Calculated properties

Ge3C (space group Imm2) / DFT-LDA / bulk modulus K 96 GPa
Zn3Sc2Os (space group P4/mmm) / DFT (PBEsol) / bulk modulus K 111 GPa
NiMo3Nb4 (space group Pmmm, no. 47) / HSE06 hybrid DFT / bulk modulus K 223 GPa
W4GaC2As (space group P-6m2) / PET-OMAD-S (machine-learned potential) (remark: doubtful: the cell is unstable against strain in DFT) / bulk modulus K 214 GPa
Cu2Sr3BaO4Se2 (space group I4mm, no. 107) / DFT (PBEsol) / bulk modulus K 72 GPa
KIBr2 (space group R-3m, no. 166) / PBEsol+D4 / bulk modulus K 13 GPa
Rb2TeBr4 (space group I4/mmm, no. 139) / PET-OMat-S (machine-learned potential) / bulk modulus K 8 GPa
NbTiSrBaO6 (space group F-43m, no. 216) / MACE-MPA-0 (machine-learned potential) / bulk modulus K 162 GPa
LiAsN2 (space group I-42d, no. 122) / PET-MAD-S 1.6 (machine-learned potential) / bulk modulus K 109 GPa
In3Pd2NiCa6 (space group Cmmm, no. 65) / DFT (PBEsol) / bulk modulus K 47 GPa
ZnCu2Ti3 (space group P4/mmm, no. 123) / DFT (PBEsol) / bulk modulus K 137 GPa
Tl3MgBa (space group I-4m2, no. 119) / HSE06 hybrid DFT / bulk modulus K 30 GPa
Cd6TeSe5 (space group P31m, no. 157) / PET-MAD-S 1.6 (machine-learned potential) / bulk modulus K 45 GPa
LiEu4Ba (space group P4/mmm, no. 123) / DFT (PBEsol) / bulk modulus K 14 GPa
Ag3Rb2FrP2 (space group R-3m, no. 166) / DFT (PBEsol) / bulk modulus K 26 GPa
AgPt2Pd6 (space group Immm, no. 71) / EAM (force field) / bulk modulus K 195 GPa
Cd2Hg2SeTe3 (space group Fmm2, no. 42) / DFT (PBEsol) / bulk modulus K 44 GPa
Mo4Nb3 (space group R3m, no. 160) / MACE-MPA-0 (machine-learned potential) / bulk modulus K 268 GPa
Ni3V2 (space group I4/mmm, no. 139) / BEEF-vdW / bulk modulus K 195 GPa
ordered In0.5Al0.5N (space group Pmm2, no. 25) / PET-OMAD-S (machine-learned potential) / bulk modulus K 162 GPa
LiThNTe (space group R-3m) / optPBE-vdW / bulk modulus K 66 GPa
IrLaSiP (space group P4/nmm, no. 129) / MACE-MPA-0 (machine-learned potential) / bulk modulus K 107 GPa
Al4BSb5 (space group R3m) / PET-OMAD-S (machine-learned potential) / bulk modulus K 55 GPa
TlYSe3 (space group R3m, no. 160) / rev-vdW-DF2 / bulk modulus K 34 GPa
MnBaCs2Br6 (space group P-3m1, no. 164) / DFT (PBEsol) / bulk modulus K 9 GPa
GaZn2SrSi (space group I4mm, no. 107) / HSE06 hybrid DFT / bulk modulus K 62 GPa
Ta2W3Ni (space group R-3m) / DFT (PBEsol) / bulk modulus K 263 GPa
AuRb2I (space group R-3m, no. 166) / DFT (PBEsol) / bulk modulus K 11 GPa
ZrWB4 (space group Immm) / DFT (PBEsol) / bulk modulus K 295 GPa
GaPOTeSe2 (space group P1, no. 1) / HSE06 hybrid DFT / bulk modulus K 20 GPa
Sc3InO6 (space group R-3) / MACE-MPA-0 (machine-learned potential) / bulk modulus K 159 GPa
GaAgPd4P (space group P4/mmm, no. 123) / PET-OMat-S (machine-learned potential) / bulk modulus K 144 GPa